DFT results

Compound  Symmetry  Method  Splitting between the top valence band and the next same-spin band [eV]
Na6MnBr6Cl2  Fm-3m  r2SCAN+U+rVV10  0.11
Li2Mn3I8  R-3m  r2SCAN+U+rVV10  0.00